Within HSE06, Fe incorporated on the Co sublattice (Fe_Co) (site 2 of 3) in orthorhombic Co₃RuSr₂Ge₄ [C222] (1 in 9) is found to have a substitution energy of 1.21 eV.
Within MACE-MPA-0 (machine-learned potential), Nb incorporated on the vanadium sublattice (Nb_V) in tetragonal CoIr₂V [P4/mmm] (1 in 8) is found to have a substitution energy of 0.03 eV.
I incorporated on the Te sublattice (I_Te) (site 1 of 2) in trigonal Mo₃NbSe₆Te₂ [P3m1] (1 in 8) was studied in r2SCAN+SOC (remark: doubtful: it includes the strain energy of another functional's geometry), where its substitution energy equals 1.04 eV.
As incorporated on the Zn sublattice (As_Zn) in monoclinic ZnAg₂SiO₄ [Pc] (1 in 4) was studied in HSE06 (remark: doubtful: it includes the strain energy of another functional's geometry), where its substitution energy equals 3.16 eV.